Simulation summary

[r2SCAN+rVV10] single Mo adatom on the Ta(110) surface: distance to the nearest Ta atom (at its lowest site) = 2.47 Å, height above the clean surface's outermost atom (at its lowest site) = 1.68 Å, Bader charge (at its lowest site) = -0.53 e, magnitude of its Hirshfeld spin moment (at its lowest site) = 0.00 μB